DFT results

## atomic I adsorbed on Al-terminated D023-ZrAl3(110)
rev-vdW-DF2 results
remark: this method missed its lab check on binding energies
harmonic-oscillator adsorption free energy at 10 Pa, 200 °C: -2.12 eV
harmonic-oscillator adsorption free energy at 10 Pa, 300 °C: -1.92 eV
harmonic-oscillator adsorption free energy at 10 Pa, 400 °C: -1.71 eV